DFT results

GGA-PBEsol gives Co₂HfGa (#123) (ε_biax = -1.5% in the (001) plane) a lowest optical phonon at the zone centre (negative if imaginary) of 112.0 cm⁻¹.
rVV10 predicts that InSbS3 (Cmc21) has a lowest optical phonon at the zone centre (negative if imaginary) of 21.30 cm⁻¹.
r²SCAN gives Li₄OBr₂ (#139) a lowest optical phonon at the zone centre (negative if imaginary) of 89.09 cm⁻¹.
r2SCAN+D3(BJ) predicts that AlGaSnI₆ (#146) (+0.5% [11̄00] uniaxial strain) has a lowest optical phonon at the zone centre (negative if imaginary) of 22.48 cm⁻¹.
GGA-PBEsol gives Ga₃B₄P₇ (#119) (pressure: 1.5 GPa) a lowest optical phonon at the zone centre (negative if imaginary) of 80.37 cm⁻¹.
MACE-MPA-0 (machine-learned potential) predicts that VPt3 (Pm-3m) has a lowest optical phonon at the zone centre (negative if imaginary) of 114.7 cm⁻¹.
GGA-PBEsol predicts that Sc₄AsSb₂Bi (#10) (ε_biax = -3.6% in the (001) plane, all other strains zero) has a lowest optical phonon at the zone centre (negative if imaginary) of 62.85 cm⁻¹.
r²SCAN predicts that K₂ThCu₂S₄ (#12) (ε_biax = +0.5% in the (100) plane) has a lowest optical phonon at the zone centre (negative if imaginary) of 71.29 cm⁻¹, a mean electronic relative permittivity of 5.305 and a long-wavelength refractive index (mean over directions) of 2.303.
GGA-PBEsol gives Mg₃BN₃ (#194) a lowest optical phonon at the zone centre (negative if imaginary) of 49.87 cm⁻¹.
GGA-PBEsol gives ZnRuGa (Cmcm) a lowest optical phonon at the zone centre (negative if imaginary) of 45.51 cm⁻¹, an electron-phonon coupling constant λ of 0.540 and an electrons' mean free path at 300 K of 4.080 nm.
r²SCAN predicts that Pb₂ZnSn₃Se₆ (#12) has a lowest optical phonon at the zone centre (negative if imaginary) of -88.45 cm⁻¹.
SevenNet-l3i5 (machine-learned potential) predicts that BaAg2As2 (I4/mmm) has a lowest optical phonon at the zone centre (negative if imaginary) of 27.62 cm⁻¹.
GGA-PBEsol predicts that NiSbO2 (C2221) (+3% uniaxial strain along [100]) has a lowest optical phonon at the zone centre (negative if imaginary) of 66.27 cm⁻¹.
HSE predicts that ZrTa2Si2 (P4/mbm) has a lowest optical phonon at the zone centre (negative if imaginary) of 103.2 cm⁻¹.
HSE gives ordered Nb₃Mo₀.₅W₁.₅ (#38) a lowest optical phonon at the zone centre (negative if imaginary) of 68.79 cm⁻¹.
GFN1-xTB (tight binding) gives SnSi3 (P-3m1) (on the lattice of GeSi3) a lowest optical phonon at the zone centre (negative if imaginary) of -31.82 cm⁻¹.